Computed values

formula & case & theory & remark & energy of the transition state less that on the clean surface, both relative to the gas [eV] \\
\hline
SiH(CH3)3(ads) → Si(CH3)3(ads) + H(ads) on Ir(111) at a CH3 precoverage of 7.8 nm⁻² & surface cell area 1.03 nm² & optB88-vdW//rev-vdW-DF2 & the same calculation in rev-vdW-DF2 missed its lab check on clean surfaces' barriers; the barrier may be too high, as the path starts above the reactants' lowest state; the layer rearranges into a higher form than its reference, and a lower one may exist; the clean surface's value is doubtful & 1.59 \\